Q: What does ωB97M-V/SMD//B3LYP-D4 with no outer waters give for [Hg(C3H4N2)2(H2O)2]²⁺ in aqueous solution (roughly seesaw, singlet, ligand bound by 2 ring N, protonated at ring N ×2; ligand, in any protonation state: imidazole)?
A: The Hg charge in Knizia's intrinsic atomic orbital scheme is 1.37 e, the mean intrinsic atomic orbital charge per imidazole ligand is 0.30 e, the mean net charge per inner-sphere water molecule in the intrinsic atomic orbital basis is 0.02 e and the IAO partial charge of the most positively charged hydrogen atom is 0.424 e.